Computed values

- reaction Ru(chd)(CO)3* + O* → Ru(CO)3* + cyclo[CH(O)CH2CH2CHCHCH]* on Ru(10-11), chd: 1,3-cyclohexadiene: harmonic transition-state theory on rev-vdW-DF2 (remark: this method missed its lab check on barriers; a ligand is bound by another atom than usual; only an estimate, as no saddle converged) log10 of the backward rate constant in s⁻¹ (300 °C, per site at unit coverages) 0.2
- reaction Cu(hfac)(cod)* → Cu(cyclo[CH2CH2CHCHCH2CHCHCH])(hfac)* + H* on Al/Cu-terminated θ-CuAl2(101), cod: 1,5-cyclooctadiene, hfac: hexafluoroacetylacetonate: harmonic transition-state theory on r2SCAN+rVV10//rev-vdW-DF2 (remark: the same calculation in rev-vdW-DF2 missed its lab check on barriers; a bond is so stretched that an adsorbate may be little more than its pieces; it probably has a faster way to split; further bonds break past the saddle) log10 of the backward rate constant in s⁻¹ (300 °C, per site at unit coverages) 1.0